{"compound": "splitting of Ir(C2H4)Cl2* into co-products IrCl2* and C2H4* on the (111) face of iridium", "method": "optB88-vdW//rev-vdW-DF2", "remark": "the same calculation in rev-vdW-DF2 missed its lab check", "activation barrier from the adsorbed reactant [eV]": 0.47}